At the RPBE on r2SCAN geometries level, one impact of a neutral 25 eV He atom on Si(100)-(2×1):Cl with one Cl per dimer Si atom (normal incidence, aim point 0.1 Å from the highest-lying Si, line–atom distances 0.75 Å (Cl, 1.9 Å above top) and 0.10 Å (Si, at top), 0 K slab) (remark: not checked against measurements; one trajectory, not a mean) shows an E(relaxed slab) + E(departed species at rest) − E(initial slab) − E(free projectile) of 3.62 eV.